| Crystal | Case | Method | Computed direct band gap [eV] |
|---|---|---|---|
| BiTeI | sheet | PW91 | 1.904 |